Computed values

[LAK on r2SCAN geometries] underdense amorphous InGaZnO4 of density 4.75 g/cm³, O atom (bonded to 3 Ga; 2.95 Å from the defect) at an O vacancy holding one H (charge -1; as H on metal; the missing O was bonded to 1 Ga and 2 Zn; nearest metals Ga at 1.8 Å, Zn at 2.3 Å, Zn at 2.7 Å, In at 3.1 Å and Ga at 3.8 Å) (remark: such values missed their lab check; a learned potential made the glass; metals trap two of the electrons, and in HSE06 such forms are almost never as stable as charge +1): ¹⁷O quadrupole coupling constant (C_Q) = 5.11 MHz